Simulation summary

Formula  Symmetry  Functional  Calculated band gap [eV]
ScMgNi2Al4  Amm2  DFT-r2SCAN  0.00
KPN2  I-42d  DFT-HSE06  5.27